Simulation summary

| compound | space group | system | functional | remark | result |
|---|---|---|---|---|---|
| gas-phase abstraction Ir(acac)3 + CH3 → Ir(CH3C(O)CHC(CH2)O)(acac)2 + CH4 | - | acac: acetylacetonate | PW6B95-D3(BJ)//ωB97X-D3(BJ) | the same calculation in ωB97M-V missed its lab check on activation energies | doublet TS enthalpy relative to isolated reactants (T = 298 K) 26.7 kJ mol⁻¹ |
| hexagonal La2O3 | P-3m1 | N on O's site next to Y on La's site, charge 0, spin 1/2, on the O site with 6 La at a mean 2.73 Å, about Cs symmetry, nucleus: La with 6 O at 2.36 to 2.72 Å and 1 N at 2.71 Å, 2.71 Å from the atom with the most spin, mean of 2 alike | HSE06 | the isotropic part lacks core polarization | smallest-magnitude principal value of the ¹³⁹La hyperfine tensor 8.85 MHz; intermediate-magnitude principal value of the HFC tensor A(¹³⁹La) 10.3 MHz; ¹³⁹La A-tensor principal component (largest in magnitude) 52.6 MHz |
| OH-terminated amorphous SiO2 (4.1 OH nm⁻²) | - | reaction O-H* + O-Pd(hfac)* → (O)2Pd* + Hhfac (later ligand exchange; following O-H* + Pd(hfac)2 → O-Pd(hfac)* + Hhfac; the grafted Pd is bonded to one O and one OH of the surface), periodic cell with a 1.45 nm² cross section | transition-state theory on rev-vdW-DF2//r2SCAN+rVV10 | r2SCAN+rVV10 missed its lab check on barriers; may be largely strain; one patch of a glass that a learned potential made; the products lie above the transition state | log10 k_forward in s⁻¹ out of the initial state at 100 °C -4.3; log10 k_forward in s⁻¹ out of the initial state at 200 °C -0.7; log10 k_forward in s⁻¹ out of the initial state at 300 °C 1.7; log10 k_forward in s⁻¹ out of the initial state at 400 °C 3.3 |
| (Bi, Sc) co-substituted perovskite BaTiO3 (2 Bi on Ba sites and 2 Sc on Ti sites per 8 formula units) | - | single SQS, zero stress, space group Cm | PBEsol | not checked against measurements | min. optical phonon freq. at Γ (40 atoms/cell, no NAC) 44 1/cm; maximum optical phonon frequency at Γ (40-atom cell, LO–TO splitting neglected) 783 1/cm |
| clean (010)-oriented NiSi surface (Pnma convention, b shorter than a and c) | - | C atom (bonded to H, 2 C and Ru; one of 5 alike) of intact adsorbed RuCp2, 0.89 nm⁻² coverage | PBEsol ΔSCF on r2SCAN+rVV10 geometries | its lab check passed, but had no case like this; the thin slab distorts; the surface is metastable, as it has a lower form; partly dissociated, with a bond stretched by over 18% | EB(C 1s) (EF = 0, calibrated to one experimental line) 284.96 eV |
| amorphous indium zinc oxide with an atomic In:Zn ratio of 1:5 | - | O atom (neighbours Zn at 1.91 Å (which has 4 O), Zn at 1.98 Å (5 O), Zn at 2.05 Å (5 O), In at 2.21 Å (6 O); 3.62 Å from the defect) at an O vacancy holding two H (charge 0; as two H on metals; the missing O was bonded to 2 In and 2 Zn; nearest metals Zn at 1.9 Å, In at 2.2 Å, In at 2.5 Å, Zn at 2.7 Å and Zn at 3.6 Å) | r2SCAN | not checked against measurements; a learned potential made the glass; with the core hole its sign may differ | initial-state chemical shift of the O 1s binding energy from its mean in the defect-free film -0.47 eV; O 1s binding energy shift without final-state effects, relative to the same atom in the absence of the defect -0.48 eV |
| amorphous indium gallium oxide with an atomic In:Ga ratio of 3:1 | - | O atom (bonded to 4 In at 2.09 to 2.36 Å), quenched structure 8, no defects | r2SCAN | such values missed their lab check; a learned potential made the glass | ¹⁷O C_Q -2.32 MHz; asymmetry parameter of the nuclear quadrupole interaction 0.46 |
| Si-terminated hexagonal MoSi2(10-11) with adsorbed CCHCHC | - | - | rev-vdW-DF2 | - | Bader net charge Q_ads -3.25 e; adsorption-induced work function shift Δφ for a surface area of 1.07 nm² per adsorbate -0.49 eV; ω_max of the adsorbate (harmonic) 3071 1/cm |